Computed values

| formula | symmetry | system | functional | remark | result |
|---|---|---|---|---|---|
| Be,O-codoped wurtzite GaN with 2.08% of the cation sites occupied by Be and 2.08% of the anion sites by O | - | zero stress, one Ga47BeN47O special quasirandom structure (SQS) | LDA | not checked against measurements | longitudinal acoustic velocity along c (open circuit) 8.15 km s⁻¹ |
| nickel disilicide | Fm-3m, No. 225 | isolated [110] nanowire with a diameter of 0.47 nm, made, wire stoichiometry Ni2Si3, 5 atoms in the 1D unit cell | PBEsol on rescaled r2SCAN geometries | its moments gain little, and may vanish with more k-points | largest local magnetic moment on any atom 0.11 μB; algebraically smallest magnetic moment on any atom (largest moment defined as positive) 0.01 μB; net magnetic moment per 5-atom cell (sum of atomic moments) 0.21 μB |
| O atom loss from gaseous POCl2 to form PCl2 | - | - | PBE0-D3(BJ)//ωB97X-D3(BJ) | not checked against measurements | dissociation energy at 0 K 4.77 eV |
| platinum at the coincidence-lattice interface between the (111) face of Cu and the (0001) face of Ru | - | area per solute 0.72 nm², surface cell ratio 13:12, relative rotation 16.1°, residual Ru strain -2.7% / -2.7% | RPBE | the same calculation in r2SCAN missed its lab check; an idealized interface, with no sites tried inside the Ru; the conductor would break within itself first | Δ(2γ_int) per solute atom in the Rice-Wang model, solute on the Ru fracture surface (negative = embrittling) 0.83 eV |
| a-In–Ga–Zn–O with cation ratio In:Ga:Zn = 2:1:3 | - | In atom (bonded to 5 O; 3.08 Å from the defect) (the lower in coupling of 2 such) at an O vacancy holding one H (charge -1; as H on metal; the missing O was bonded to 1 In, 2 Ga and 1 Zn; nearest metals Ga at 1.3 Å, In at 1.7 Å, Zn at 2.7 Å, Ga at 3.1 Å and Zn at 3.3 Å) | LAK on r2SCAN geometries | such values missed their lab check, which had only other elements; a learned potential made the glass; metals trap two of the electrons, and in HSE06 such forms are almost never as stable as charge +1 | C_Q(¹¹⁵In) -257 MHz |
| gaseous SOF3 | - | name: trifluorooxosulfur | r2SCAN-D4//ωB97X-D3(BJ) | not checked against measurements | vertical ionization energy 11.52 eV; AIE 8.89 eV; vertical EA 2.31 eV; anion VDE 4.90 eV |
| methylated amorphous SiO2 (a model of SiOCH), with 2.8 Si-CH3 and 1.4 OH per nm² | - | reaction O-H* + HfCl4 → O-HfCl3* + HCl at a full inhibitor layer of bis(dimethylamino)dimethylsilane (bound by SiMe2(NMe2)2 + H* → SiC4H12N* + C2H7N; 0.7 per nm²), 1.45 nm² cell | r2SCAN+rVV10 | one patch of a glass that a learned potential made; the slab may have a lower form | partial charge of the reacting O atom at the transition state from Bader analysis -1.47 e; partial charge of the reacting H atom at the transition state from Bader analysis 0.48 e; partial charge of the reacting Hf atom at the transition state from Bader analysis 2.49 e; partial charge of the reacting Cl atom at the transition state from Bader analysis -0.52 e |
| a-In–Ga–Zn–O with cation ratio In:Ga:Zn = 3:1:2 | - | 11 O atoms (those within 4 Å of the defect) at an O vacancy (charge +2; the missing O was bonded to 4 In; nearest metals In at 2.0 Å, In at 2.3 Å, In at 2.4 Å, In at 2.4 Å and Ga at 3.3 Å) | r2SCAN | not checked against measurements; a learned potential made the glass; includes a lasting rearrangement of the glass; without the cell's charged background, about 0.2 eV higher per unit of positive charge | average initial-state O 1s core-level binding energy shift relative to the same atoms in the defect-free structure 0.08 eV |
| rocksalt zirconium nitride | - | grain-boundary-free, perfectly rough surfaces (p = 0), orientationally averaged | PBEsol + a Boltzmann size-effect model | not checked against measurements; its bulk resistivity comes from a calculation that missed its lab check | resistivity at 295 K for a film thickness of 5 nm 17.2 μΩ·cm; resistivity at 295 K for a film thickness of 10 nm 13.9 μΩ·cm; resistivity at 295 K for a film thickness of 20 nm 12.3 μΩ·cm; resistivity at 295 K for a film thickness of 50 nm 11.4 μΩ·cm |
| Zn at the Σ7 (21-30)[0001] symmetric tilt grain boundary in hcp Ru | - | one solute atom per 0.61 nm² | r2SCAN | this method missed its lab check | E_seg,min (from a bulk Ru substitutional site, negative if bound) -0.92 eV |
| gas-phase reaction W(O)Et4 → W(O)Et3 + Et | - | - | a collision-limit estimate on ωB97M-V//PBE0-D3(BJ) | not checked against measurements | log₁₀ of the upper-bound high-pressure-limit rate coefficient in s⁻¹ at 200 °C 2.8; log₁₀ of the upper-bound high-pressure-limit rate coefficient in s⁻¹ at 300 °C 6.0; log₁₀ of the upper-bound high-pressure-limit rate coefficient in s⁻¹ at 400 °C 8.3 |
| Hf(NEt2)4 adsorbed on amorphous HfO2 with 6.7 OH per nm² | - | coverage 0.42 per nm², reacted: HfC16H41N4 (with H from the surface, on O) | RPBE-D3//r2SCAN+rVV10 | not checked against measurements; one small patch, and a learned potential made the glass; other products may be lower | reactive adsorption energy from the gas (negative if exothermic) -1.96 eV |